When a Fe substitutional on Si in β-trisilicon tetranitride (charge state -2, 4 unpaired electrons, free-carrier scattering neglected, defect concentration 1 × 10²⁰ cm⁻³, directionally averaged) is calculated with PBEsol (partly with r²SCAN force constants) + T-matrix and Boltzmann transport (remark: the same calculation in r2SCAN missed its lab check on dopants that give free carriers; the defect's scattering is probably a little low; leaves out scattering by the defect's spin or reorientation; may not be converged in the phonon mesh; this method makes the pure crystal's conductivity far too high; sensitive to a small gap between the defect's levels), the 300 K lattice thermal conductivity with phonon MFPs boundary-limited to 20 nm is 15.1 W/(m K), the 300 K lattice thermal conductivity with phonon MFPs boundary-limited to 100 nm is 25.3 W/(m K) and the 300 K lattice thermal conductivity with phonon MFPs boundary-limited to 1000 nm is 38.4 W/(m K).
When the Al-H pair (Al_Hf–Hᵢ) in hafnium dioxide (Pca2₁, no. 29) (energetically preferred configuration in each charge state) is calculated with DD-r²SCAN (remark: not checked against measurements), the minimum principal component of the elastic dipole tensor, charge state -2, Fermi level at the valence band maximum (positive for expansion) is -4.6 eV, the intermediate principal value of the elastic dipole tensor (positive = expansive) for charge state -2, Fermi level at the VBM is -1.0 eV and the most positive principal value of the elastic dipole tensor for charge state -2, Fermi level pinned at the VBM (positive for an expansive defect) is 12.1 eV.
We ran r²SCAN+rVV10 on (dimethylamino)dimethyl(3,3,3-trifluoropropyl)silane adsorbed on a-Al₂O₃ with a surface OH coverage of 7.2 per nm² (in-plane cell area 1.11 nm²) (remark: not checked against measurements; one patch of a glass that a learned potential made; the slab has a lower form) and found that its E_ads of the molecule (negative = bound) is -1.45 eV.
When P42/nmc-phase Hf₀.₅Zr₀.₅O₂ whose cation sites are 3.12% Mg and whose O sites are 1.56% vacant, the vacancies compensating the dopant (coherent with the (001) plane of the polar phase at -1% biaxial strain, in its own most stable orientation, one SQS supercell (Zr₁₆Hf₁₅MgO₆₃)) is calculated with r²SCAN+rVV10 (remark: not checked against measurements), the theoretical band gap Eg (counting any defect levels) is 4.61 eV.
When one CO molecule in amorphous SiBCN (hydrogen content 8 at.%, cell composition Si₂₈B₂₄N₅₄C₈H₁₀) (bottleneck in one cell, ring of 8 Si + 3 B + 11 N, center 2 Å from the closest atom of the pristine glass, closest contact d(O–H) = 2.20 Å) is calculated with r²SCAN on r²SCAN+rVV10 geometries (remark: not checked against measurements; the glass is a bond-switching model; for the intact gas, which may also react with the glass; counted from a lower form of the glass), the percolation barrier for diffusion through the glass, measured from the deepest site is 1.65 eV.
We ran BEEF-vdW on rev-vdW-DF2 geometries on an ordered monolayer of the carboxylic acid C19H38O2 (R-COOH → RCOO* + ½ H2, R = octadecyl) on bare Ta(110) (3.72 molecules per nm², 2 per cell) (remark: not checked against measurements; a carboxylate has bent over, and binds through its carbon too) and found that its reaction energy per molecule relative to the uncoated surface and gas-phase molecules (negative = favorable) is -3.50 eV.
We ran rev-vdW-DF2 on Co/Si-terminated CoSi(100) with adsorbed SiCl₂ and found that its ΔZPE of adsorption is 0.04 eV, its net Bader charge of the adsorbate is -0.10 e, its work function change upon adsorption at one adsorbate per 1.17 nm² is 0.25 eV and its highest harmonic vibrational frequency of the adsorbate is 490 cm^-1.
We ran r²SCAN+rVV10 on the band of the bend of OH bonded to Si (mixed with the motion of the slab's own bonds; Si-O stretch of OH bonded to Si; the 3rd highest in wavenumber of 4 such; one mode per cell) at the reacting site before the step O-H* + Hf(NEtMe)4 → O-Hf(NEtMe)3* + HNEtMe on OH-terminated amorphous SiO₂ (4.1 OH nm⁻²) (1.5 nm² per periodic cell) (remark: one small patch, and a learned potential made the glass; less sure, as it couples to atoms that were held) and found that its fraction of the band's vibrational character from the assigned motion is 55 %.
We ran harmonic transition-state theory on RPBE//rev-vdW-DF2 on the reaction CCC* → C2* + C* on Si-terminated tetragonal MoSi2(112) (remark: the surface itself rearranges) and found that its decadic logarithm of the forward rate coefficient in s⁻¹ at 200 °C is -6.3, its decadic logarithm of the forward rate coefficient in s⁻¹ at 300 °C is -2.9, its decadic logarithm of the forward rate coefficient in s⁻¹ at 400 °C is -0.6 and its log10 of the backward rate constant in site⁻¹ s⁻¹ at 300 °C and unit coverages is 6.7.
When the reaction PH2* → PH* + H* (decomposition of an adsorbed fragment; the group's H moves to a surface Si atom that is two bonds from its site, and its P atom bonds to a surface Si atom that is two bonds from its site) at the two atoms of one dimer (Si-PH2 and Si-H) on otherwise adsorbate-free Si(001)-2×1 at −1.5% in-plane strain (in-plane supercell area 2.29 nm²) is calculated with HSE06-D3(BJ)//r²SCAN+rVV10 (remark: r2SCAN+rVV10 missed its lab check on barriers; a bare dimer is flat rather than buckled in some state), the activation energy barrier (Ea) is 1.03 eV and the activation energy for the back reaction is 1.28 eV.
When the surface dissociation step CH₃C(CH₂)O* + * → CH₃C(CH)O* + H* on N/Ti-terminated TiN(100) is calculated with harmonic transition-state theory on optB88-vdW//rev-vdW-DF2 (remark: the same calculation in rev-vdW-DF2 missed its lab check on barriers), the decadic logarithm of the forward rate coefficient in s⁻¹ at 200 °C is -1.2, the decadic logarithm of the forward rate coefficient in s⁻¹ at 300 °C is 1.2, the decadic logarithm of the forward rate coefficient in s⁻¹ at 400 °C is 2.9 and the log10 of the backward rate constant in site⁻¹ s⁻¹ at 300 °C and unit coverages is 8.7.
When the reaction AlF2* → AlF* + F* on Ir(111) is calculated with rev-vdW-DF2, the Al-F bond length in the transition state (breaking bond) is 3.60 angstrom, the imaginary frequency of the transition state (magnitude, rigid slab) is 64 cm^-1, the net charge on the adsorbate at the saddle point (Bader partitioning) is 0.67 e and the ΔZPE‡ (forward) is -0.02 eV.